First-principles data

clean (110) surface of InAs, reaction Si2H6(g) → SiH3* + SiH3* (dissociative adsorption; SiH3 goes to the In atom and SiH3 to the As atom) at two bonded surface atoms (bare In and bare As), surface cell area 1.57 nm² / r2SCAN+rVV10 / TS distance between the Si and In atoms that become bonded: 2.98 Å / TS distance between the Si and As atoms that become bonded: 2.46 Å / R(Si-Si) in the transition-state geometry, bond broken: 2.63 Å / lower bound on ν‡ (imaginary mode, absolute value): 127 1/cm